Relaxed structures from a DFT study of interstitial N near the interface of amorphous Al2O3 on amorphous InGa3Zn2O8

They can include metastable forms and reference structures, such as a clean host or a free molecule. Learned potentials proposed many of the starting structures, and made any amorphous part.

A periodic cell (Al104Ga60In20NO316Zn40, charge +1, net moment 2 μB), relaxed in HSE06:
541
Lattice="11 11 0 -11 11 0 0 0 25.3497" pbc="T T T"
Ga -2.64 3.924 0.203
O -3.173 9.343 0.21
O 7.916 9.347 0.26
O 0.28 9.962 0.258
In 2.486 14.893 0.326
O 0.333 20.978 0.295
In 2.514 3.912 0.379
Zn -3.753 11.191 0.598
O -5.402 7.16 0.67
Zn 7.572 11.296 0.701
Zn -7.372 11.742 0.663
Zn 3.562 11.743 0.675
N -1.861 16.563 0.707
O 5.85 7.143 0.9
Ga -1.431 9.127 0.93
Ga -5.413 16.189 0.926
Ga 5.513 16.206 0.945
O 3.727 5.481 1.028
Ga 3.306 7.306 0.99
Ga 3.521 18.353 0.974
Ga -1.377 20.107 0.999
O -2.078 5.49 1.124
O -5.228 14.119 1.141
O 3.661 16.463 1.127
In -0.07 6.203 1.213
O 1.456 7.733 1.169
O 5.77 14.193 1.185
O 1.629 18.872 1.238
In 0.22 17.332 1.387
O -2.711 16.889 1.531
O -2.011 2.863 1.587
Zn -0.066 2.934 1.647
O 0.376 1.052 1.744
O -7.628 10.196 1.748
O 3.262 10.172 1.735
O 0.208 12.124 1.665
O -8.014 13.348 1.665
O 2.933 13.363 1.671
Zn -0.228 14.014 1.665
O -2.176 14.172 1.655
Zn 1.426 9.742 1.856
Zn -9.488 9.891 1.88
O -2.04 10.528 2.149
O 9.001 10.577 2.177
O -4.759 11.347 2.234
O 6.282 11.386 2.158
O 0.738 4.533 2.342
O -1.129 7.803 2.323
O 0.632 15.554 2.439
O -1.032 18.841 2.419
Ga -4.973 13.102 2.623
Ga 6.032 13.12 2.606
O 3.957 7.814 2.66
O -7.005 7.865 2.749
O -5.017 5.515 2.778
Zn -2.686 6.413 2.765
O -5.008 16.364 2.794
Ga 5.699 7.232 2.996
O -3.739 7.997 3.107
Ga -0.72 11.408 3.093
Ga 10.298 11.466 3.135
Zn -2.878 15.161 3.174
Zn -2.305 3.667 3.276
Ga -5.36 7.284 3.344
O 7.254 8.121 3.261
Ga 3.825 9.96 3.448
Ga -8.171 13.065 3.449
Ga -7.089 9.912 3.461
O 0.371 9.867 3.548
In -3.691 10.004 3.484
In 7.246 10.133 3.519
Ga 2.794 13.078 3.45
O 0.466 20.986 3.62
O 0.999 6.777 3.901
Ga -0.264 8.101 3.944
O 7.274 13.449 3.928
O -3.726 13.526 3.908
O -6.352 13.569 3.861
O 4.641 13.553 3.852
Zn 4.77 15.582 3.899
O 1.053 17.797 3.885
Zn -6.248 15.608 3.984
Zn -2.436 18.054 4.041
Ga -0.054 19.236 3.952
Ga 1.251 4.87 4.087
O -8.059 11.408 4.141
O 2.799 11.415 4.112
Ga 1.276 15.857 4.127
O -1.01 1.909 4.277
O -2.306 5.239 4.3
Zn 2.895 7.161 4.255
O -0.944 12.759 4.323
Zn 2.914 18.154 4.313
O -5.547 9.757 4.433
O 5.376 9.925 4.407
O 1.741 2.979 4.564
O 1.753 14 4.604
O -2.413 16.291 4.603
O 3.08 5.22 4.698
O 3.119 16.219 4.688
O 2.946 8.97 4.947
O 5.085 7.254 4.989
O -8.029 8.96 5.01
O -2.434 10.696 4.983
O 8.638 10.732 4.976
Zn 1.562 10.365 5.098
Ga -2.677 12.579 5.146
O -5.893 7.213 5.157
Zn -9.301 10.453 5.177
Ga 8.303 12.568 5.227
O -1.15 18.992 5.418
O -0.952 8.049 5.621
Ga -5.562 13.467 5.581
Ga 5.458 13.469 5.561
O 5.907 15.269 5.617
O -5.147 15.261 5.69
O 0.525 4.724 5.833
Zn -0.29 13.914 5.815
O 0.511 15.73 5.842
Zn -0.293 2.939 5.877
Ga 4.613 8.876 5.885
Ga -6.387 8.857 5.985
O -4.354 12.207 6.102
O 6.643 12.198 6.13
In -3.193 4.995 6.203
Zn 4.788 5.984 6.362
Zn 4.804 16.841 6.425
O -2.245 2.885 6.514
In 2.442 3.879 6.517
O -2.219 13.839 6.508
In -3.271 15.873 6.497
Zn -0.253 6.366 6.59
In 2.42 14.872 6.556
Zn -0.283 17.326 6.637
In -1.894 9.583 6.697
In 9.127 9.612 6.699
O 0.593 10.305 6.71
O 4.038 13.462 6.745
O 0.571 21.282 6.682
O -6.996 13.424 6.754
O -6.475 10.454 7.001
O 4.521 10.456 6.961
O -3.925 9.184 7.235
O 7.107 9.214 7.219
Ga -4.696 10.838 7.318
Ga 6.281 10.834 7.356
O 1.344 18.087 7.395
O 0.956 2.477 7.455
O -1.825 5.756 7.462
O 1.315 7.076 7.514
O 0.942 13.497 7.464
O -1.814 16.799 7.577
O -4.737 17.106 7.629
O 3.655 5.117 7.713
O -4.7 6.016 7.667
O 4.215 8.062 7.715
O -6.792 8.061 7.788
Ga 0.854 8.773 7.799
Zn -9.543 11.594 7.83
Zn 1.488 11.631 7.763
O 3.612 16.099 7.751
Ga 0.887 19.759 7.788
O -2.126 11.24 8.098
O 8.914 11.275 8.115
O -0.888 19.739 8.364
O -0.893 8.869 8.486
Ga -6.553 12.92 8.459
Ga 4.437 12.929 8.451
In -2.959 13.161 8.458
In 8.037 13.224 8.483
Ga 3.848 9.788 8.617
Zn 2.885 6.731 8.698
Ga -7.134 9.801 8.685
O -4.881 12.136 8.696
O 6.122 12.17 8.695
Zn 2.879 17.712 8.684
In -4.827 7.833 8.791
In 6.163 7.864 8.777
O -3.899 15.007 8.75
O 2.046 9.513 8.938
O -8.972 9.562 8.917
O -7.847 11.746 8.919
O 3.138 11.745 8.875
Ga -5.627 15.863 8.852
Ga 5.457 15.839 8.967
O -3.873 3.996 9.084
Ga 0.377 2.773 9.226
Zn -2.219 5.147 9.231
Ga 0.348 13.741 9.237
Zn -2.177 16.079 9.303
O -1.352 3.227 9.522
O -1.39 14.2 9.539
O 5.449 9.715 9.609
O 0.276 0.903 9.721
O -5.548 9.67 9.678
O 0.254 11.88 9.717
O -6.486 14.311 9.654
O 4.485 14.304 9.657
O 1.634 3.971 9.839
Ga -1.395 10.92 9.796
Ga 9.598 11.002 9.834
O 1.597 14.959 9.842
Ga -1.528 18.894 9.849
O 4.843 6.311 9.941
Ga -1.496 7.916 9.93
O -6.132 6.301 9.982
O -3.213 7.31 9.974
O -3.247 18.34 9.977
O -0.917 6.245 10.356
Zn -9.048 11.097 10.414
Zn 1.94 11.057 10.369
O -0.967 17.251 10.426
Zn -4.718 11.216 10.575
Zn 6.27 11.253 10.558
O -2.79 11.985 10.568
O 8.204 12.035 10.584
O 2.083 17.94 10.588
O 2.144 6.933 10.659
Ga 3.101 3.356 10.834
Ga 3.078 14.356 10.833
O -1.193 20.47 10.917
O -1.195 9.472 11.01
In 0.762 5.437 11.176
In 0.741 16.419 11.162
O -8.025 9.813 11.365
O 2.978 9.819 11.373
O 2.443 12.769 11.539
O -8.541 12.78 11.567
In -1.861 2.629 11.662
Ga 4.423 6.373 11.747
In -1.869 13.544 11.69
Zn -3.16 17.314 11.738
Zn -3.153 6.329 11.755
Ga 4.461 17.362 11.784
Ga 2.21 8.298 11.936
Ga 2.207 19.276 11.885
O -0.023 3.58 11.981
O 3.566 4.673 12.047
O -0.042 14.526 11.98
O 3.559 15.672 12.045
O -5.677 12.003 12.087
O 5.327 12.031 12.071
O -2.814 15.431 12.125
O -2.795 4.47 12.161
O -4.912 6.918 12.43
O 6.069 6.899 12.403
Zn -7.306 11.123 12.592
Zn 3.696 11.155 12.556
O -0.687 1.137 12.816
Ga 1.095 12.548 12.838
Ga -1.144 20.073 12.766
Ga 1.103 1.559 12.855
Ga -1.132 9.101 12.87
O -0.687 12.08 12.856
O -2.514 18.85 12.933
O 3.51 7.467 12.997
O -2.492 7.85 12.978
O 0.642 8.331 13.024
O 3.485 18.451 12.98
O 0.626 19.298 12.958
O 0.633 5.658 13.296
O 0.653 16.612 13.265
Ga -4.806 12.842 13.43
Ga 6.194 12.869 13.416
Ga 6.728 8.236 13.526
O 1.997 11.086 13.545
Ga -4.247 8.245 13.568
O -9.032 11.069 13.556
O -2.96 13.097 13.626
O 8.037 13.118 13.62
Al 0.064 4.069 13.7
O -4.995 14.653 13.692
O 5.997 14.674 13.684
Al 0.061 15.035 13.694
Al -3.174 4.096 13.845
Zn 4.14 4.15 13.78
O -4.43 10.036 13.811
O 6.558 10.028 13.778
Al -3.172 15.079 13.829
Zn 4.12 15.144 13.783
O 1.298 2.876 14.085
O 1.301 13.854 14.082
Al 0.722 18.03 14.238
Al 0.718 7.058 14.302
O 9.717 10.036 14.328
O -1.27 10.021 14.458
O -1.446 4.035 14.602
Ga -1.54 11.937 14.609
Ga 9.448 11.966 14.557
O -1.448 15.027 14.597
O -3.49 5.606 14.806
Al -7.257 7.49 14.839
Al 3.764 7.491 14.835
O -3.482 16.593 14.796
O 4.239 5.705 15.038
O 4.219 16.704 15.031
O -5.213 7.612 15.105
O 5.811 7.608 15.101
O -7.636 9.291 15.095
O 3.402 9.297 15.094
O -5.468 12.355 15.136
O 5.537 12.359 15.122
Al -8.999 10.464 15.196
Al 2.044 10.476 15.169
O -0.671 18.267 15.249
O 2.118 6.781 15.277
Al -4.508 10.84 15.348
Al 6.5 10.84 15.309
O 2.09 17.771 15.257
O -0.65 7.281 15.354
O 3.326 3.431 15.507
O 3.314 14.428 15.513
Al -5.107 5.791 15.639
Al -5.091 16.784 15.642
Al -2.208 17.477 15.741
Al -2.216 6.496 15.751
Al -1.043 19.988 15.775
O -0.448 1.906 15.877
Al 1.466 2.521 15.857
Al 2.587 5.123 15.895
O -2.912 11.37 15.929
O 8.104 11.354 15.897
O -0.43 12.906 15.899
Al 1.472 13.509 15.859
Al 2.562 16.119 15.891
Al -1.016 8.994 15.966
O 0.72 9.653 16.047
O 0.889 4.285 16.132
O -2.706 8.221 16.099
O -8.71 11.964 16.052
O 2.327 11.962 16.061
O 0.864 15.273 16.126
O -2.676 19.223 16.087
O 0.63 20.653 16.066
Al -6.178 13.698 16.18
Al 4.822 13.698 16.174
Al -1.13 3.565 16.397
Al -1.1 14.578 16.409
O -5.248 9.798 16.535
O 5.786 9.804 16.516
O -5.13 15.121 16.504
O 5.859 15.123 16.486
Al -4.38 8.213 16.745
Al 6.645 8.22 16.732
Al -6.917 9.353 16.741
Al 4.121 9.36 16.727
O -2.843 2.856 16.943
O -1.956 5.174 16.933
O -1.933 16.182 16.942
O -6.913 7.638 16.985
O 4.122 7.651 17.01
O -2.815 13.869 16.956
O -4.252 6.373 17.179
O -4.22 17.376 17.177
Al -3.614 4.405 17.36
Al -3.594 15.406 17.369
Al -2.935 12.213 17.491
Al 8.067 12.194 17.47
O 2.722 5.314 17.633
O -8.113 10.177 17.608
O 2.97 10.195 17.642
O 2.694 16.31 17.626
O -6.634 12.918 17.652
O 4.403 12.939 17.667
O 1.615 2.531 17.814
Al 1.217 9.619 17.776
O 1.63 13.53 17.819
Al 1.129 20.595 17.82
Al -8.274 12.003 17.922
Al 2.776 12.023 17.927
O -0.718 9.114 18.096
O -0.625 3.456 18.219
Al 1.261 4.346 18.224
Al 2.963 6.987 18.156
O 1.495 7.956 18.234
Al 2.948 17.978 18.151
O -4.37 11.618 18.335
O 6.64 11.604 18.337
O -0.606 14.465 18.261
Al 1.262 15.345 18.265
O 1.482 18.931 18.261
O -0.685 20.099 18.29
O -4.069 8.528 18.47
O 6.947 8.543 18.457
O -1.528 11.823 18.491
O 9.441 11.803 18.51
Al 0.002 1.806 18.571
O 0.207 5.731 18.576
O -10.033 11.21 18.615
O 0.997 11.194 18.612
Al 0.034 12.808 18.582
O 0.206 16.725 18.662
Al -3.648 6.828 18.927
Al -3.655 17.845 18.931
Al -1.439 5.054 18.957
Al -0.149 7.43 18.953
Al -1.438 16.052 19.018
Al -0.164 18.435 19.031
O -3.394 4.773 19.078
O -1.907 6.864 19.084
O -3.399 15.739 19.1
O -1.926 17.839 19.135
Al -5.807 12.515 19.184
Al 5.238 12.547 19.21
Al -1.42 10.254 19.337
Al -4.531 10.045 19.393
Al 6.487 10.065 19.386
Al 9.539 10.252 19.413
O -6.208 9.348 19.597
O 4.857 9.342 19.702
O -7.521 11.889 19.658
O 3.509 11.918 19.671
O 3.555 6.824 19.789
O 3.604 17.798 19.755
O 1.965 4.258 20.025
O 1.997 15.246 20.029
O -4.919 6.436 20.098
O 6.051 6.434 20.074
O -5.017 13.899 20.117
O 6.074 13.9 20.119
O -2.922 10.087 20.203
O 0.54 1.898 20.28
O 8.036 10.034 20.274
O 0.584 12.886 20.295
Al 1.117 11.132 20.49
Al -9.949 11.156 20.504
Al -4.799 15.693 20.488
Al 6.25 15.692 20.508
Al -5.997 7.828 20.592
O -8.855 9.727 20.591
O 2.24 9.721 20.612
O -5.208 11.429 20.608
O 5.812 11.462 20.636
O -1.132 4.708 20.688
O 0.293 7.492 20.671
Al 5.011 7.818 20.669
Al -7.17 10.411 20.663
Al 3.908 10.476 20.699
Al 3.012 5.495 20.784
O -0.442 10.317 20.771
O -1.162 15.724 20.786
Al 3.064 16.482 20.77
O 0.253 18.469 20.757
O -0.504 21.37 20.847
Al 1.395 3.062 21.206
Al 1.459 14.046 21.228
O 4.455 4.64 21.401
Al -4.416 12.788 21.429
O 4.482 15.581 21.355
Al 0.14 5.827 21.53
Al 1.846 8.126 21.536
O -4.66 8.623 21.536
Al 6.663 12.819 21.472
Al 0.219 16.791 21.603
Al 1.813 19.148 21.553
O 6.354 8.5 21.701
O -7.298 8.266 21.848
Al -3.274 9.543 21.848
O 1.897 6.237 21.919
O 3.708 8.143 21.93
Al 7.711 9.505 21.941
O -2.719 13.224 21.871
O 1.985 17.284 21.896
O -3.713 4.851 22.018
O 8.342 13.311 21.974
Al -2.174 14.977 22.017
O -3.755 15.834 22.003
Al -2.045 4.164 22.13
O 2.831 13.411 22.203
O -8.224 13.454 22.197
O -9.893 11.399 22.3
O 1.141 11.358 22.284
O 0.52 3.992 22.382
O 0.671 15.052 22.396
O -7.003 10.94 22.467
O 4.027 10.891 22.524
Al -0.253 10.161 22.578
Al -6.794 14.387 22.62
Al 4.24 14.384 22.634
Al -0.277 21.181 22.633
O -1.799 9.05 22.698
O -1.074 6.039 22.803
O -3.807 11.036 22.843
O -5.31 13.426 22.822
O 5.728 13.452 22.841
O -1.779 20.016 22.761
O 7.206 11.046 22.89
O 0.911 8.806 23.033
Al 2.598 11.83 23.043
Al -8.422 11.852 23.023
O -0.76 17.029 23.07
O 0.927 19.845 23.072
Al -4.34 5.745 23.417
O -5.902 6.388 23.363
Al -6.715 7.889 23.439
Al -2.49 12.248 23.378
Al -4.296 16.762 23.431
Al -1.659 7.476 23.539
Al 4.328 7.919 23.53
Al -5.541 10.748 23.462
Al 8.516 12.326 23.464
O 5.152 6.413 23.622
Al 5.485 10.773 23.571
Al -1.541 18.467 23.639
O -1.706 14.72 23.749
O -0.963 11.483 23.815
O -1.679 3.777 23.926
O 10.036 11.489 23.891
Al 0.08 4.025 24.044
O -3.335 7.096 23.996
Al 0.01 15.313 23.993
O -3.246 18.068 24.034
O -5.537 9.109 24.104
O 5.504 9.119 24.231
O -6.923 14.424 24.384
O 4.11 14.493 24.391
O -8.012 8.015 24.622
O 2.966 8.054 24.657
O -8.805 11.635 24.694
O 2.117 11.736 24.7
Al -5.288 13.569 24.719
O -4.312 4.576 24.813
Al 1.104 8.431 24.778
O -3.385 12.87 24.802
Al 5.765 13.591 24.752
O -4.296 15.515 24.771
Al 1.186 19.463 24.817
O -5.73 11.79 24.897
O 5.154 11.873 24.904
O 7.583 12.901 24.865
O 0.971 5.193 25.004
O -0.684 7.756 24.995
Al -4.352 8.152 25.017
O 0.419 13.8 25.048
O 0.57 2.65 25.058
Al 6.738 8.141 25.091
O 1.033 16.285 25.079
O -0.589 18.796 25.101
Al 0.464 0.808 25.207
Al 0.393 11.909 25.179
Ga -2.698 14.613 25.332
